Computed values

[PET-OMat-S (machine-learned potential)] Y₃RhGa₃Si₂ (space group P6̄2m) (remark: without LO-TO splitting): highest Γ-point phonon frequency = 299 1/cm
[PBEsol] BaScTe₃ (space group C2/m) (remark: without LO-TO splitting): highest Γ-point phonon frequency = 233 1/cm
[rVV10] HfTa2Te6 (space group C2/m) (remark: without LO-TO splitting): highest Γ-point phonon frequency = 194 1/cm
[PBEsol] TiRu₂Ni₃Al₄ (space group P4mm) (remark: without LO-TO splitting): highest Γ-point phonon frequency = 384 1/cm
[PET-OMat-S (machine-learned potential)] RuPtNi₃Al₅ (space group P4mm) (remark: without LO-TO splitting): highest Γ-point phonon frequency = 386 1/cm
[PBEsol] Nb₆Mo₅Pt (space group Immm) (remark: without LO-TO splitting): highest Γ-point phonon frequency = 252 1/cm
[PBEsol] Ti₆WO₁₂ (space group R3̄) (remark: without LO-TO splitting): highest Γ-point phonon frequency = 615 1/cm
[PBEsol] SrLa₇ (space group Immm) (remark: without LO-TO splitting): highest Γ-point phonon frequency = 103 1/cm
[PBEsol] CsAgS₃ (space group C2/c) (remark: without LO-TO splitting): highest Γ-point phonon frequency = 415 1/cm
[PBEsol] zinc-blende BePo (space group F-43m) (remark: without LO-TO splitting): highest Γ-point phonon frequency = 437 1/cm
[PBEsol] HfCoPt2 (space group I4/mmm) (remark: without LO-TO splitting): highest Γ-point phonon frequency = 201 1/cm
[PET-OMAD-S (machine-learned potential)] HfRuSi (space group Pnma) (remark: without LO-TO splitting): highest Γ-point phonon frequency = 402 1/cm
[PET-MAD-S 1.6 (machine-learned potential)] Sr₂Mg₆Sn₃ (space group P6̄2m) (remark: without LO-TO splitting): highest Γ-point phonon frequency = 285 1/cm
[PBEsol] PtNiAl2 (space group Fm-3m) (remark: without LO-TO splitting): highest Γ-point phonon frequency = 320 1/cm
[PBEsol] Pd₂P (space group Fm3̄m) (remark: without LO-TO splitting): highest Γ-point phonon frequency = 276 1/cm
[PBEsol] Mo₂CrRuN₄ (space group P3̄m1) (remark: without LO-TO splitting): highest Γ-point phonon frequency = 612 1/cm
[EAM (force field)] TiMo2Al (space group F-43m) (remark: without LO-TO splitting): highest Γ-point phonon frequency = 272 1/cm
[rVV10] HgB2C8N8 (space group P-3m1) (remark: without LO-TO splitting): highest Γ-point phonon frequency = 2263 1/cm
[PBEsol] Sr2Pd2In3 (space group C2/m) (remark: without LO-TO splitting): highest Γ-point phonon frequency = 177 1/cm
[PBEsol] Zr2VMnGe2 (space group P-4m2) (remark: doubtful; without LO-TO splitting): highest Γ-point phonon frequency = 324 1/cm
[PBEsol] PtAgCu₅Al (space group R3m) (remark: without LO-TO splitting): highest Γ-point phonon frequency = 277 1/cm
[MACE-MPA-0 (machine-learned potential)] NaOsO3 (space group Pnma) (remark: without LO-TO splitting): highest Γ-point phonon frequency = 692 1/cm
[PBEsol] Zr₂Zn₂GaAl (space group P6̄m2) (remark: without LO-TO splitting): highest Γ-point phonon frequency = 359 1/cm
[PBEsol] Ti₂PBi (space group P6₃/mmc) (remark: without LO-TO splitting): highest Γ-point phonon frequency = 422 1/cm
[PBEsol] Fe2Pt3 (space group Fdd2) (remark: without LO-TO splitting): highest Γ-point phonon frequency = 232 1/cm
[EAM (force field)] Co5Ag3 (space group Imm2) (remark: without LO-TO splitting): highest Γ-point phonon frequency = 262 1/cm
[PET-MAD-S 1.6+D3(BJ) (machine-learned potential)] SrHN (space group I4mm) (remark: without LO-TO splitting): highest Γ-point phonon frequency = 3289 1/cm
[PBEsol] NiAuZn3 (space group P21/m) (remark: without LO-TO splitting): highest Γ-point phonon frequency = 215 1/cm
[PBEsol] Ag₃Cd₂BiO₆ (space group C2/m) (remark: without LO-TO splitting): highest Γ-point phonon frequency = 556 1/cm
[PBEsol] CrTiCN (space group P4mm) (remark: without LO-TO splitting): highest Γ-point phonon frequency = 692 1/cm
[PET-OMat-S (machine-learned potential)] MnIr₂Ni₆ (space group P1̄) (remark: not the ground state; without LO-TO splitting): highest Γ-point phonon frequency = 257 1/cm
[PBEsol] RhPd4Zn5 (space group P4/mmm) (remark: without LO-TO splitting): highest Γ-point phonon frequency = 220 1/cm